Crystal, Space group, Method, Effective electron mass m_n* in the direction of lowest mass [m_e], m*_e along the heaviest axis [m_e], Electron DOS mass [m_e], Splitting between the lowest and next conduction bands at the conduction band minimum [eV], Smallest vertical gap to the next band up among states near the conduction band edge [eV], Minimum eigenvalue of the hole effective-mass tensor [m_e]
InCl, Cmcm, r²SCAN, 0.19, 0.39, 0.50, 1.47, 1.21, 0.19